Calculated properties

MACE-MPA-0 (machine-learned potential) predicts that a sheet of TaNb3C2S4 has an energy of mixing from Nb2CS2 and Ta2CS2 as such sheets of -5.950 meV/atom.